First-principles data

We ran LAK on Fe2AsSb (Amm2) and found that its density of states within about 0.4 eV of the Fermi level is 0.645 states/eV per atom, its spin polarisation near the Fermi level is -38.13 % and its largest spin moment on one atom is 2.334 μB. We ran PBEsol on L12 Pd3Ti (remark: doubtful) and found that its density of states within about 0.2 eV of the Fermi level is 0.323 states/eV per atom.